First-principles data

monoclinic In2PSb (Cm, monoclinic) / HSE / enthalpy of formation -0.2 eV/atom
tetragonal Mg2SeTe (I-42d, tetragonal), (110) surface plane, 13.1 Å film / MS-B86bl (remark: doubtful: it includes the strain energy of another functional's geometry) / surface energy γ 0.4 J m-2
hexagonal Cu6Y2Ca (P6/mmm, hexagonal), (10-10) surface plane, 6.3 Å film / r²SCAN+SOC (remark: doubtful) / N(E) within ~0.2 eV of E_F 0.736 states/eV per atom
L10 IrV, aluminum-for-iridium substitution, 1 in 16 / HSE (remark: doubtful: the cells may differ in a second way, such as a distortion that only some of them made, so their differences needn't come from the stated change) / N(E) within ~0.4 eV of E_F 0.553 states/eV per atom
cubic Cu3ZnAu12 (Im-3m, cubic) / SG4 / enthalpy of formation -0.1 eV/atom
hexagonal Pt3CaB (P-6m2, hexagonal), neutral calcium antisite on the platinum site, 30-atom cell, from the pure elements / r²SCAN+SOC (remark: doubtful: it includes the strain energy of another functional's geometry) / formation enthalpy 1.9 eV
Rh2Ni3, (001) film, about 13 Å thick ({110} on the underlying cubic axes), with Co for the outermost Ni / vdW-DF-cx / calculated VBM–CBM gap 0.0 eV
tetragonal TlKTe2 (I4/mcm, tetragonal), tin-for-thallium substitution, 1 in 8 / GGA-PBEsol (remark: doubtful: it includes the strain energy of another functional's geometry) / substitution energy E_sub -0.4 eV
rhombohedral TiZrAs2 (R3m, rhombohedral), neutral titanium monovacancy, 28-atom cell / GAM / N(E) within ~0.4 eV of E_F 0.437 states/eV per atom
orthorhombic lanthanum lutetium oxide, phosphorus-for-oxygen substitution (4-fold site), 1 in 24 / r²SCAN+D3(BJ)-ATM / net μ_spin per cell 1 μB / largest single-site spin moment (m_max) 0.475 μB
tetragonal Cd2OSe (I-42d, tetragonal) / HSE / calculated VBM–CBM gap 0.8 eV
tetragonal Ag8Sb (I4/mmm, tetragonal), (100) surface plane, 8.7 Å film / WC (remark: doubtful: it includes the strain energy of another functional's geometry) / surface energy γ 1.2 J m-2
TiS (P-6m2) / rev-vdW-DF2 / N(E) within ~0.4 eV of E_F 0.352 states/eV per atom
In2PdCa, (001)-oriented film, about 8 Å thick, with Al for the outermost In / r²SCAN (remark: doubtful) / N(E) within ~0.2 eV of E_F 0.503 states/eV per atom
monoclinic MoNb11 (C2/m, monoclinic), neutral niobium monovacancy (site 2 of 5), 36-atom cell, Mo-rich / HSE (remark: doubtful: it includes the strain energy of another functional's geometry) / formation enthalpy 3.3 eV
K3WS4 (I-43m), neutral W vacancy, 32-atom cell, from the pure elements / HSE (remark: doubtful: it includes the strain energy of another functional's geometry) / formation enthalpy 4.3 eV
HfWSi (Pnma), Ir substituting for W, 1 in 8 / DFT-LDA (remark: doubtful: it includes the strain energy of another functional's geometry) / substitution energy E_sub -0.2 eV
tetragonal CdLiPSe4 (I-4, tetragonal), (100) surface plane, 12.4 Å film / HSE / calculated smallest direct gap 2.996 eV
monoclinic Tl2NaKO2 (Cm, monoclinic) / HSE / calculated smallest direct gap 2.480 eV
TiTa2Nb2C4 (Cm) / OFR2 / N(E) within ~0.4 eV of E_F 0.412 states/eV per atom
orthorhombic Cu2AgPS4 (Pmn21, orthorhombic), antimony-for-phosphorus substitution, 1 in 4 / MACE-MPA-0 (machine-learned potential) / substitution energy E_sub 0.7 eV
orthorhombic Ag2BaGe2 (Fmmm, orthorhombic) / r²SCAN / Debye temperature Θ_D from the average sound velocity 257.5 K
ZrNi3Si2 (P6/mmm), Mo substituting for Zr, 1 in 6 / MGGAC / N(E) within ~0.4 eV of E_F 0.505 states/eV per atom / spin polarization around the Fermi energy -7.49 % / net μ_spin per cell 7.896 μB / largest single-site spin moment (m_max) 0.376 μB
Zr3MoC2N2 (Cm), (010) surface, 4.8 Å film / HSE (remark: doubtful: it includes the strain energy of another functional's geometry) / surface energy γ 2.9 J m-2